Calculated properties

r2SCAN-D4/SMD//B3LYP-D4 predicts that aqueous acid attack by H3O⁺ on cluster-modeled low-k organosilicate (Si(CH3)F2-OSiH3) with hydrolytic Si-O bond rupture (3 further explicit waters, etchant at 1 mol/L, a second alternative to the lowest path found, associative path) (remark: this method missed its lab check; probably too high, as the hydronium must stay beside the bond) has a maximum Gibbs energy rise from the reactants or any minimum to a later transition state at 25 °C of 90.0 kJ/mol.
HSE06 ΔSCF on r2SCAN geometries gives an amorphous ternary oxide containing gallium and zinc in a mole ratio of 5 to 1 (defect-free, quenched sample 6) (remark: such values missed their lab check; a learned potential made the glass) a change in the average O 1s − Ga 2p binding energy difference relative to crystalline β-Ga2O3 of -0.13 eV and an offset of the average oxygen 1s minus zinc 2p binding-energy difference from the crystalline ZnO value of 0.17 eV.
HSE06 at r2SCAN's lattice gives a N-on-O substitution next to a Si-on-Hf substitution in ferroelectric orthorhombic HfO2 (charge +3, at a 3-fold site of O, C1 symmetry) an average N–O bond length over 2 bonds to the defect N of 1.440 Å and an average Si–O bond length over 2 bonds to the defect Si of 1.699 Å.
r2SCAN+rVV10 predicts that a slab of Pca2_1 Hf0.5Zr0.5O2(111) in contact on both sides with the (111) surface of short-circuited platinum electrodes (6 cation planes thick, ordered alloy, fcc Pt strained to fit the film, abrupt single-domain model, polarization counted from cubic fluorite, with Y in place of all the outermost cations and 1/2 O removed for each outermost cation at its top interface, polarized toward the top interface) (remark: not checked against measurements; an electrode reconstructed) has an out-of-plane zero-field polarization of the structure at the film center, relative to cubic fluorite of 35.8 μC cm⁻², an electric displacement D at the film center of 36.9 μC cm⁻² and a mid-film strain along the film normal, referenced to bulk with identical in-plane lattice constants of 0.2 %.
r2SCAN+rVV10 on r2SCAN geometries predicts that interstitial Sn in a-SiCN:H with 21 at.% H (mean over cells' lowest sites) (remark: not checked against measurements; the glass is a bond-switching model; the guest binds to a flaw of the glass in some cells) has a transition level (+2/0) above Ev of 1.05 eV.
r2SCAN+rVV10 predicts that a neutral Sb atom on N's site in clean InN (10-10) facet (1.61 nm² cell) (remark: includes a rearrangement of the surface) has a mean Sb–host bond distance with Sb in the 3rd atomic layer of 2.81 Å.
HISS predicts that a Ga vacancy with added 2 H near the interface of Si3N4 on the polar faces of Al0.25Ga0.75N (3.2 Å into the Al0.25Ga0.75N from interface 1, the metal face, (0001), of Al0.25Ga0.75N against Si3N4) (remark: one site in one model; shallow levels aren't counted) has a thermodynamically stable charge state for EF at the Al0.25Ga0.75N valence band maximum of 2 e and a charge state with the lowest formation energy for EF at the CBM of Al0.25Ga0.75N of -1 e.
r2SCAN on PBEsol geometries predicts that a random distribution of Ti on the Al sublattice of RhAl (Pm-3m, No. 221) (11.8 per 100 lattice sites, or 24% of the Al sites) has an electronic density of states at the Fermi energy, N(EF) of 0.51 states/(eV atom).
CCSD(T)//ωB97X-D3(BJ) predicts that the gas-phase dissociative ionization e⁻ + TaF4(NHMe) → TaF3(NHMe) + F⁺ + 2 e⁻ (remark: not checked against measurements) has a thermochemical onset at 0 K of 23.63 eV.
PBEsol on HSE06 geometries predicts that a Cl-on-C substitution next to a N-on-C substitution in 4H-SiC (4H polytype, charge +1, spin 1/2, on the hexagonal site of C and the hexagonal site of C, about C1 symmetry, nucleus: Cl with 3 Si at 2.21 to 2.43 Å, part of the defect, 2.43 Å from the atom with the most spin) has a ³⁵Cl quadrupole coupling constant of 20.9 MHz and a spin density integrated over the atom's Voronoi cell of 0.021 electrons.
ωB97X-D3(BJ) gives the gas-phase ligand exchange Mo((CH3)3CN)2(N(CH3)2)2 + BH3 → MoH((CH3)3CN)2(N(CH3)2) + BH2N(CH3)2 a length of the reacting Mo–N bond in the first reactant of 1.96 Å, a BO_Mayer(Mo–N) of the reacting bond in reactant 1 of 0.81, a Mo Hirshfeld charge (first reactant) of 0.76 e, a r(B-H) for the reacting bond of reactant 2 of 1.20 Å, a Mayer bond order (MBO) of the reactive B–H bond in the second reactant of 0.98 and a charge on the boron centre in the second reactant by Hirshfeld partitioning of 0.18 e.
PBEsol + non-self-consistent spin-orbit coupling on rescaled r2SCAN geometries predicts that an isolated [100] nanowire with a diameter of 1.17 nm, made of OsAl (Pm-3m, No. 221) (24 atoms per repeat, as Al12Os12, 300 K, current along the wire) (remark: not checked against measurements; functionals differ widely on its moments; run without spin, though it may be magnetic) has a ballistic Landauer conductance of 9.82 G₀, a ballistic conductance per unit cross-sectional area of 0.707 ×10¹⁵ S/m², a (G_bal/A)/(G_bal/A)_bulk of 0.583 and a (σ/τ)/(σ/τ)_bulk at equal constant τ of 0.382.
HSE06 on r2SCAN geometries gives an O atom (bonded to 1 Ga and 2 Zn; 2.10 Å from the defect) at interstitial H (charge -1; as a hydroxyl; nearest metals Zn at 2.3 Å, Ga at 2.5 Å, Ga at 3.1 Å, Zn at 3.4 Å and Ga at 3.4 Å) in amorphous ternary oxide containing gallium and zinc in a mole ratio of 2 to 1 (remark: such values missed their lab check; a learned potential made the glass; metals trap two of the electrons; the sign means little, as η is near 1) an electric quadrupole coupling constant C_Q of the O-17 nucleus of 4.21 MHz.
hybrid DFT (HSE06) gives a Ga-on-Hf substitution next to a Ta-on-Hf substitution in ordered Hf0.5Zr0.5O2 (Pc, No. 7) (polar orthorhombic phase, Hf and Zr in alternate (001) planes, charge -1, spin 1/2, about C1 symmetry) a summed spin population Σρ(Ga) of 0.00 electrons, a summed spin population Σρ(Hf) of 0.01 electrons, a summed spin population Σρ(O) of 0.22 electrons, a summed spin population Σρ(Ta) of 0.70 electrons and a summed spin population Σρ(Zr) of 0.07 electrons.
HSE06 on r2SCAN+rVV10 geometries predicts that polar o-HfO2 with 12.5% of the cations replaced by Ce ((111) film at 0% biaxial strain, one quasi-random Hf28Ce4O64 cell, uniform polarization reversal with the polar and spacer layers swapping roles) (remark: not checked against measurements; may be too low, as this method's own top may lie elsewhere; another path to the same state is lower) has a polarisation switching barrier of 48.7 meV per formula unit.
dielectric-dependent range-separated hybrid r2SCAN predicts that O on N's site beside O on N's site in free-standing monolayer h-BN (remark: the conduction band edge is a weakly bound state; such values missed their lab check) has a double donor level (+2/+1) below Ec of 5.69 eV, a donor level (+1/0) below Ec of 3.96 eV and an acceptor level (0/−1) below Ec of 0.91 eV.
r2SCAN on HSE06 geometries gives Fe on Si's site in zinc-blende SiGe (F-43m) (an ordered alloy, charge -2, spin 2, about Td symmetry, nucleus: Ge with 4 Si at 2.40 Å, 8.21 Å from the atom with the most spin, mean of 24 alike) (remark: the isotropic part lacks core polarization) an isotropic component of the germanium-73 hyperfine tensor of 0.93 MHz and a uniaxial part (A∥ − A_iso)/2 of the Ge-73 hyperfine tensor of -0.01 MHz.
harmonic transition-state theory on r2SCAN+rVV10//rev-vdW-DF2 predicts that the conversion of adsorbed O3 to adsorbed O2 plus adsorbed oxygen on Ru(10-15) covered beforehand by 1.2 DMPD per nm² (1.69 nm² cell, dmpd: 2,4-dimethylpentadienyl) (remark: the same calculation in rev-vdW-DF2 missed its lab check on clean surfaces' barriers; an adsorbed state may be short-lived; it may split as it lands; no saddle was found on the path) has a base-10 logarithm of the forward reaction rate constant in s⁻¹ at 200 °C of 13.0, a base-10 logarithm of the forward reaction rate constant in s⁻¹ at 300 °C of 13.1, a base-10 logarithm of the forward reaction rate constant in s⁻¹ at 400 °C of 13.1 and a common logarithm of the rate constant of the back reaction in s⁻¹ per site, at 300 °C and unit coverages of -17.1.
LAK on r2SCAN geometries gives CdTe (F-43m) with Cl replacing 1.56% of the Te atoms (2.3×10²⁰ cm⁻³) (periodic array of neutral dopants, at the undoped r2SCAN+rVV10 lattice, no spin-orbit coupling) (remark: the same calculation in HSE06 missed its lab check) a BM shift (undoped host, RBA, same electron density n) of 0.819 eV, an optical effective mass for the same electron doping modeled by a rigid Fermi-level shift in the undoped host of 0.276 m_e and an unscreened ħω_p (undoped host, rigid bands, same electron concentration) of 1.06 eV.
r2SCAN+rVV10 predicts that layered hexagonal (held flat) Al0.75Sc0.25N with As on 4.17% of the anion sites (stress-free, one quasi-random Al36Sc12N46As2 cell) has a cell volume per cation of 22.09 Å^3 and a c/a of 1.273.
r2SCAN+rVV10 gives the band of the antisymmetric C-H stretch of CH2 bonded to C and N (one mode per cell) at the reacting site after the step O-H* + Hf(NEt2)4 → O-Hf(NEt2)3* + HNEt2 on α-cristobalite SiO2(101) slab bearing 4.9 single silanols (≡Si-OH) per square nanometer of surface (1.6 nm² cell) (remark: the product may have lower forms) a ⟨d⟩ of the stretching bonds of 1.096 Å and an axial component of the bond's Cartesian interatomic force constant of 28.9 eV/Å².
DFT (r2SCAN) predicts that a Pt-on-Ca substitution in cubic CaF2 (remark: this charge state isn't settled) has a d_min(Pt–Ca), q = -4 of 2.73 Å and a Pt off-site displacement, q = -4 of 1.32 Å.
HSE06 on r2SCAN geometries predicts that a Zn atom (bonded to 5 O; 3.20 Å from the defect) at interstitial H (charge -1; as H on metal; nearest metals Zn at 1.6 Å, Zn at 1.8 Å, Zn at 3.0 Å, Zn at 3.0 Å and Zn at 3.2 Å) in amorphous Ga-Zn oxide (Ga:Zn = 1:5) (remark: such values missed their lab check; a learned potential made the glass; usually not the lowest form at this charge) has a ⁶⁷Zn quadrupole coupling C_Q (eQV_zz/h) of -10.4 MHz.
optB88-vdW on rev-vdW-DF2 geometries gives an ordered monolayer of the sulfonic acid C8H18O3S (R-SO3H → RSO3* + ½ H2, R = octyl) on bare Au(111) (3.43 molecules per nm², 1 per cell) (remark: this kind of calculation missed its lab check; such changes were mostly too negative; noisy by about 0.05 eV; without the herringbone reconstruction) a work function shift ΔΦ on coating of 0.69 eV.
hybrid DFT (HSE06) gives Rh on Nb's site in ferroelectric LiNbO3 (R3c) (remark: this charge state isn't settled) a d_min(Rh–O), q = +4 of 1.79 Å, a Rh off-site displacement, q = +4 of 0.62 Å, a d_min(Rh–O), q = +1 of 1.82 Å, a Rh off-site displacement, q = +1 of 0.09 Å, a d_min(Rh–O), q = 0 of 1.79 Å and a Rh off-site displacement, q = 0 of 0.12 Å.
binary-encounter-Bethe (BEB) theory on G0W0 levels//ωB97X-D3(BJ) gives gaseous SbCl2(SMe) (name: dichloro(methanethiolato)antimony) (remark: not checked against measurements) a total electron-impact ionization cross section at 70 eV of 18.5 Å², a total electron-impact ionization cross section at 100 eV of 17.3 Å², a total electron-impact ionization cross section at 200 eV of 13.0 Å², a total electron-impact ionization cross section at 500 eV of 7.32 Å² and a total electron-impact ionization cross section at 1000 eV of 4.35 Å².
PBEsol ΔSCF on HSE06 geometries gives a Hf atom (bonded to 6 O at 1.97 to 2.73 Å; 2.1 Å from the defect's centre; 4.8 Å into the amorphous HfO2 from the other interface) at an O vacancy (charge +1; spin moment 1 μB; 5.5 Å into the amorphous HfO2 from the interface) in a stack of all-amorphous HfO2-on-SiO2 stack (remark: atoms' shifts narrowly missed their lab check; one small model of the interface; the mean of any spin-split line; the frozen core made Hf's shifts 21% too large in test molecules) a Hf 4f BE shift vs. the same atom without the defect of -0.12 eV.
ωB97X-D3(BJ) predicts that the protolytic cleavage of a ligand from MoCl5 by CH3C(O)OH yielding Mo(CH3C(O)O)Cl4 and HCl in the gas phase has a H-Cl distance (new bond, second product) of 1.28 Å and a Mayer bond order of the second product's new hydrogen–chlorine bond of 0.99.
hybrid DFT (HSE06) predicts that Hf on Si's site next to Mg on Si's site in beta-Si3N4 (P63/m) (net spin 1 μB at charge -1 and 0 μB at charge -2) has a generalized coordinate change ΔQ, charge states -1/-2 of 1.46 amu^½ Å and a maximum ionic displacement between the -1 and -2 charge states of 0.12 Å.
HSE06 on r2SCAN geometries predicts that an O atom (bonded to 1 In and 2 Ga at 1.84 to 2.10 Å) in amorphous In-Ga oxide (In:Ga = 1:5) (defect-free, quenched sample 5) (remark: such values missed their lab check; a learned potential made the glass) has an electric quadrupole coupling constant C_Q of the O-17 nucleus of 5.67 MHz.
r2SCAN+rVV10 predicts that a short-circuited Ru(0001)/wurtzite Al0.67Sc0.33N(0001)/Ru(0001) capacitor (8 cation planes thick, ordered alloy with zigzag chains of the rarer cation, hcp Ru strained to fit the film, abrupt single-domain model, with 2/3 N added for each outermost cation at its top interface, polarized toward the top interface) (remark: not checked against measurements) has a normal component of the electric field within the film (negative if directed against the polarisation) of 3.8 MV/cm.
HSE06-D3(BJ) on r2SCAN+rVV10 geometries predicts that a bilayer of GaSe-type Ga2SSe (S-Ga-Ga-Se from the bottom) on GaSe midway between AbbA BaaB and AbbA CbbC stacking (sites lettered from the bottom, anions in capitals, strained to a common lattice) (remark: not checked against measurements; sensitive to the layer spacing, which this method didn't relax) has a stacking energy relative to AbbA BaaB of 17.56 meV per unit cell.